Computed values

With PET-OMat-S (machine-learned potential), we obtain for Ag5AuY6 (P2/m) an average volume per atom of 24.0 Å³ per atom. Calculations on InSnSb (R3m) with DFT-r2SCAN yield an average volume per atom of 29.8 Å³ per atom. With DFT-r2SCAN, we obtain for LuPd3Au (Cm) an average volume per atom of 17.0 Å³ per atom. Calculations on Ga2Au2Y (I4/mmm) with DFT-PBEsol yield an average volume per atom of 19.3 Å³ per atom. With DFT-HSE06, we obtain for ordered PdPtSi0.75Ge0.25 (I4mm) an average volume per atom of 15.1 Å³ per atom. Calculations on SrAl2TiO6 (C2/c) with DFT-PBEsol yield an average volume per atom of 13.2 Å³ per atom. Calculations on Rh3Ni2CuAl6 (C2/m) with DFT-r2SCAN yield an average volume per atom of 12.8 Å³ per atom. With DFT-PBEsol, we obtain for In2GaAl2As5 (Imm2) an average volume per atom of 24.8 Å³ per atom. With DFT-r2SCAN, we obtain for ordered LiGaSe0.5Te1.5 (C2) an average volume per atom of 28.2 Å³ per atom. With DFT-r2SCAN, we obtain for ordered Cd0.75Zn0.25S0.25Te0.5Se0.25 (Pm) an average volume per atom of 29.2 Å³ per atom. Calculations on Sn4Ge3C (Cm) with PET-OMAD-S (machine-learned potential) yield an average volume per atom of 24.8 Å³ per atom. With r²SCAN+D3(BJ), we obtain for Pt2HfS6 (R-3) an average volume per atom of 20.4 Å³ per atom. Calculations on CsH2I (Pmmn) with DFT (LDA) yield an average volume per atom of 27.0 Å³ per atom. Calculations on Ga2Sc2La (I4/mmm) with DFT-r2SCAN yield an average volume per atom of 24.2 Å³ per atom. Calculations on SnPt4 (Imma) with DFT-PBEsol yield an average volume per atom of 16.2 Å³ per atom. With DFT-PBEsol, we obtain for Al2GaIn3As5P (Cm) an average volume per atom of 24.9 Å³ per atom.